Calculated properties

cassiterite (SnO2), sulfur substitutional on oxygen (S_O), charge +1, spin 1/2, about C2v symmetry, nucleus: O with 3 Sn at 2.07 to 2.08 Å, 2.9 Å from the atom with the most spin, mean of 4 alike by HSE06 (remark: this charge is never the stable one) => p-orbital spin population in the atom's PAW sphere 0.019 electrons
orthorhombic Hf0.5Zr0.5O2 sandwiched between two TiN(111) electrodes, Zr atom (bonded to 7 O at 2.02 to 2.41 Å; 4.0 Å from the defect's centre; 2.7 Å into the orthorhombic Hf0.5Zr0.5O2 from the electrode's outer plane that the polarization points towards) at Cl on O's site (1.6 Å into the orthorhombic Hf0.5Zr0.5O2 from the electrode's outer plane that the polarization points towards) in a stack by LAK ΔSCF on r²SCAN geometries (remark: atoms' shifts narrowly missed their lab check; one small model of the interface; includes a wider rearrangement of the stack; atoms move off their sites; the stack's own moments are left out; without the defect, a final state screened by an electron from the metal, up to 1 eV under the poorly screened one; a final state screened by an electron from the metal, up to 1 eV under the poorly screened one) => ΔE_B(Zr 3d) relative to the same atom in the defect-free system -0.02 eV
the gas-phase ion-pair formation e⁻ + Cu(nacnac)(CNMe) → Cu(nacnac)⁺ + CNMe⁻ (as loosely held pieces) + e⁻, CNMe: methyl isocyanide, nacnac: N,N'-dimethyl-2,4-pentanediiminato by r²SCAN-D4//ωB97X-D3(BJ) (remark: not checked against measurements) => thermochemical threshold E_th(0 K) 8.60 eV
CuAu-type In0.5Ga0.5As, zinc-vacancy pair (Zn_Ga–V_As), an ordered alloy, in its lowest form at each charge by HSE06 (remark: a charge isn't stable at this strain; not checked against measurements) => CTL (+2/0) referenced to the valence band edge, cell volume changed hydrostatically by -1.5% -0.040 eV, thermodynamic transition level ε(+2/0) relative to the valence band maximum under -2% biaxial strain in the (001) plane -0.191 eV, ε(+2/0) − E_VBM for the lowest-energy orientation under uniaxial stress along tetragonal [100] at -1% strain -0.053 eV
amorphous Ga-Zn oxide (Ga:Zn = 5:1), O atom (bonded to 3 Ga; 3.81 Å from the defect) at an O vacancy (charge 0; the missing O was bonded to 3 Ga; nearest metals Ga at 1.5 Å, Ga at 1.7 Å, Ga at 2.9 Å, Ga at 3.0 Å and Zn at 3.5 Å) by HSE06 on r²SCAN geometries (remark: such values missed their lab check; a learned potential made the glass) => electric quadrupole coupling constant C_Q of the O-17 nucleus 5.40 MHz
zinc-blende InP (space group F-43m), Ga on P's site, charge +3, spin 1/2, about Cs symmetry, nucleus: In with 4 P at 2.53 to 2.63 Å, 3.66 Å from the atom with the most spin, mean of 2 alike by HSE06 (remark: this charge is never the stable one; the isotropic part lacks core polarization) => principal ¹¹⁵In hyperfine coupling constant of smallest magnitude 20.5 MHz, principal ¹¹⁵In hyperfine coupling constant of intermediate magnitude 22.4 MHz, principal ¹¹⁵In hyperfine coupling constant of largest magnitude 25.9 MHz
orthorhombic Ni2Si (space group Pnma, #62), Ge in solid solution, rich limits set by the pure elements or spontaneous vacancies, ignoring other compounds by optB86b-vdW on r²SCAN geometries (remark: not checked against measurements) => equilibrium E_a for interstitial diffusion from the ground-state site, Ni-rich 5.89 eV, equilibrium E_a for interstitial diffusion from the ground-state site, Si-rich 4.28 eV
perovskite BaTiO3 with 4 Na for Ba and 4 Ta for Ti in 8 formula units, one quasi-random cell, stress-free, space group Cc by HSE06 on r²SCAN+rVV10 geometries (remark: not checked against measurements) => theoretical bandgap 3.49 eV
zirconium interstitial in amorphous Ti42Si8N50, relaxed from the largest voids, mean over sites by r2SCAN (remark: a learned potential made the glass) => Bader charge of Zr at rest 1.97 e, QTAIM atomic volume of Zr at the equilibrium position 12.6 Å3, m_Zr at the local minimum 0 μ_B, shortest interatomic distance from Zr after relaxation 2.16 Å
monoclinic InGaZnO4 (space group P2/m, #10), magnesium-nitrogen pair (Mg_Zn–N_O), with its cations ordered, on the O site with 2 Ga + 2 Zn neighbours at a mean 2.03 Å, net spin 1 μB at charge +2 and 0 μB at charge +1, in a metastable form at charge +2 by HISS (remark: one charge is never the lowest (negative U); the pair isn't bound at some charges) => generalised configuration coordinate offset ΔQ between the +2 and +1 charge states 2.99 amu^½ Å, largest shift in atomic position between the relaxed +2 and +1 charge states 0.21 Å
Al2O3/Si(001) interface, Si atom (bonded to 1 P at 2.29 Å and 3 Si at 2.36 to 2.44 Å; bonded to the added P; 1.7 Å into the Si from the interface) at a Si dangling bond (backed by three Si) with P in place of the Si (charge 0; 0.7 Å into the Si from the interface) in a stack by r²SCAN ΔSCF on HSE06 geometries (remark: atoms' shifts narrowly missed their lab check; one small model of the interface; the frozen core made Si's shifts 12% too large in test molecules) => ΔE_B(Si 2p) relative to the same atom in the defect-free system 0.52 eV
monoclinic HfO2 (space group P21/c), Be on Hf's site, charge 0, atom: Be with 3 O at 1.54 to 1.62 Å and 1 Hf at 2.78 Å, part of the defect by r²SCAN ΔSCF (remark: such values missed their lab check, which had only other elements; metastable, as the same atoms form a lower defect) => ΔE_B(Be 1s) relative to Be_Hf (q = -2) 0.86 eV
clean α-Al2O3(1-102) surface, ordered monolayer of the amine C12H27N (R-NH2 → RNH2*, R = dodecyl), 4.11 molecules per nm², 1 per cell by BEEF-vdW on rev-vdW-DF2 geometries (remark: not checked against measurements) => reaction energy per molecule relative to the uncoated surface and gas-phase molecules (negative = favorable) -2.05 eV
a-InGaZnO (In:Ga:Zn = 3:2:1), O atom (bonded to 2 In and 2 Ga at 1.92 to 2.30 Å), defect-free, quenched sample 8 by LAK on r²SCAN geometries (remark: such values missed their lab check; a learned potential made the glass) => electric quadrupole coupling constant C_Q of the O-17 nucleus 3.24 MHz
GeSe2 in the amorphous state, reaction Ge-Se + H2S → Ge-SH + H-Se of one molecule with one Ge-Se bond, lowest found in a search over such bonds by rev-vdW-DF2 on r²SCAN+rVV10 geometries (remark: barely checked against measurements; a learned potential made the glass; probably about 0.2 eV too low, to judge by coupled cluster on molecules; the attacked bond doesn't fully break) => E_TS (vs. free gas + empty glass) 0.45 eV
4H-SiC, complex of a silicon-on-carbon antisite and a vanadium substitutional on silicon, 4H polytype, charge +2, spin 1/2, on the hexagonal site of C and the hexagonal site of Si, about Cs symmetry, nucleus: V with 4 C at 2.14 to 2.39 Å and 6 Si at 2.17 to 2.64 Å, part of the defect and with the most spin by PBEsol on HSE06 geometries => net spin within the atom's Voronoi cell 0.733 electrons
a-InGaO (In:Ga = 2:1), O atom (bonded to 4 In at 2.08 to 2.34 Å), defect-free, quenched sample 5 by LAK on r²SCAN geometries (remark: such values missed their lab check; a learned potential made the glass; the sign means little, as η is near 1) => electric quadrupole coupling constant C_Q of the O-17 nucleus -1.55 MHz
Hf(NH)Cl* → HfCl* + NH* on Hf/N-terminated HfN(100) by rev-vdW-DF2 (remark: this method missed its lab check) => barrier height from the adsorbed reactant to the transition state 2.59 eV
Al3Ir (space group P63/mmc), free-standing 0.92 nm diameter [10-10] nanowire, 32 atoms per repeat, as Al24Ir8 by RPBE on rescaled r²SCAN geometries (remark: partly reconstructed from the ideal cut) => density of states at the Fermi level 0.427 states/(eV atom)
the reactant complex of the gas-phase ligand exchange HfH2(CH3O)2 + BH3 → HfH3(CH3O) + BH2OCH3, singlet by ωB97M-V//ωB97X-D3(BJ) (remark: not checked against measurements) => enthalpy relative to the separated reactants at 298 K -216.5 kJ mol⁻¹
CH3CHCHC* → CH2CHCHC* + H* on the Ni/Si-terminated NiSi(010) surface (lattice parameters b < a < c) by harmonic transition-state theory on rev-vdW-DF2 (remark: this method missed its lab check on barriers) => log10 of the forward rate constant in s⁻¹ at 200 °C 3.0, log10 of the forward rate constant in s⁻¹ at 300 °C 4.8, log10 of the forward rate constant in s⁻¹ at 400 °C 6.0, log10 of the reverse rate constant in s⁻¹ at 300 °C, per site at unit coverages 4.4
a-InGaO (In:Ga = 3:1), In atom (neighbours O at 2.07, 2.09, 2.11, 2.13 and 2.36 Å; nearest metal In at 3.26 Å; 1.96 Å from the defect) at an O vacancy with one H 3.2 Å away (charge 0; as H on metal; the missing O was bonded to 4 In; the metals nearest to the vacant site are In at 1.9 Å, In at 2.0 Å, In at 2.4 Å, In at 3.8 Å and In at 3.8 Å) by LAK on r²SCAN geometries (remark: not checked against measurements; a learned potential made the glass; it may ionize in a larger cell; the isotropic part lacks core polarization; this form is never the stable one in HSE06) => isotropic hyperfine interaction with the indium-115 nucleus 405 MHz, principal value of A(¹¹⁵In) with the smallest magnitude 383 MHz, ¹¹⁵In A-tensor principal value (middle by absolute value) 387 MHz, principal ¹¹⁵In hyperfine coupling constant of greatest magnitude 445 MHz
Bi monomer at an A step (square microfacet) on Ag(111) by transition-state theory on r²SCAN+rVV10 (remark: this method missed its lab check on barriers; the prefactor is assumed, and may be tenfold off) => per-path rate constant for interlayer exchange down the step at 25 °C 3.2e+10 s⁻¹
a-InGaZnO (In:Ga:Zn = 3:1:1), O atom (bonded to 2 In and 2 Zn at 1.89 to 2.19 Å), defect-free, quenched sample 7 by r²SCAN with semicore states (remark: such values missed their lab check; a learned potential made the glass) => electric quadrupole coupling constant C_Q of the O-17 nucleus -1.56 MHz
clean Ge(001)-(2×1) apart from the reaction site, reaction SbH* → Sb* + H* (decomposition of an adsorbed fragment; the group's H moves to a surface Ge atom that is three or more bonds from its site) bridging neighbouring atoms of two dimers in one row (Ge and Ge), 2.56 nm² cell by rev-vdW-DF2//r²SCAN+rVV10 (remark: not checked against measurements) => ΔE_rxn -0.31 eV
isolated Co adatom at a close-packed step edge of Pd(100) by PBEsol => E_step − E_terrace (adatom at the lower step edge) -0.392 eV
W diffusion along the (10-13)[1-210] symmetric tilt grain boundary in hcp Ru by r2SCAN (remark: this method missed its lab check) => E_m of the W–vacancy complex on Ru sites, ∥ [1-210] 1.30 eV, E_m of the W–vacancy complex on Ru sites, ∥ [30-3-2] 3.01 eV
CH2CHCH adsorbed on the Si-terminated NiSi2(111) surface pre-covered by 7.8 O nm⁻², 1.15 nm² cell by r²SCAN+rVV10//rev-vdW-DF2 (remark: the same calculation in rev-vdW-DF2 missed its lab check on clean surfaces; the surface itself rearranges; the layer rearranges into a lower form than its reference; the layer has a lower arrangement that the search missed; the search may have missed a lower arrangement of the layer; may include a further rebuilding of the surface) => formation energy referenced to gas-phase CH4 and H2 3.90 eV, adsorption energy difference from the bare surface (positive if weaker) 0.97 eV
bare Rh(111), band of the skeletal bend at CH bonded to two C and Rh (mixed with the antisymmetric Rh-C stretch of CH bonded to two C and Rh; Rh-C stretch of CH bonded to two C and Rh; the 3rd highest in wavenumber of 3 such; one mode per cell) at the reacting site before the step C5H5* + H* → CpH (earlier: CpH dissociates at a bond to H), 1.0 nm² cell by rev-vdW-DF2 (remark: not checked against measurements) => infrared band strength per cell for out-of-plane polarisation 0.0 km/mol
otherwise uncovered (10-10) surface of In0.25Ga0.75N, reaction NH3(g) + CH3* → NH2* + CH4(g) (exchange with a surface group; the molecule's H atom bonds to the surface group's C atom, and the rest of the molecule stays on the surface) at a surface Ga atom, a neighbouring N bears H, 1.39 nm² cell by HSE06-D3(BJ)//r²SCAN+rVV10 (remark: not checked against measurements; a higher saddle may lie on the way; one random arrangement of the alloy; the barrier may be largely the molecule's release from another site; the saddle covers only a later part of the step; the saddle covers only part of the step) => reverse barrier height with respect to the products in their adsorbed state 0.66 eV
hydroxylated (101) face of α-cristobalite SiO2 with 4.9 OH nm⁻² present as single silanols, band of the Si-O stretch of OH bonded to Si (mixed with the bend of OH bonded to Si; motion of the slab's own bonds; the lower in wavenumber of 2 such; one mode per cell) at the reacting site before the step O-MoOCl3* + H → O-MoOCl2* + HCl (earlier: MoOCl4 binds at O-H and loses Cl as HCl), 1.6 nm² cell by r²SCAN+rVV10 (remark: less sure, as it couples to atoms that were held) => weight of the assigned motion in the band 43 %
ZrB2 (space group P6/mmm), dissolved Y, rich limits set by the pure elements or spontaneous vacancies, ignoring other compounds by r2SCAN (remark: this method missed its lab check; may not be converged with the cell's size; this route is in doubt) => Q (V_Zr mechanism, equilibrium, Zr-rich, from the most stable site) 11.35 eV, equilibrium activation energy Q for diffusion via Zr vacancies in the B-rich limit, measured from its lowest-energy site 8.15 eV